First-principles data

r2SCAN+rVV10 run on CuNbCO5 (space group Pbca) finished: crystallographic density Dx = 4.77 g/cc, energy above the lowest-energy combination of other phases = 73 meV per atom, cohesive energy (E_coh) = 5.95 eV per atom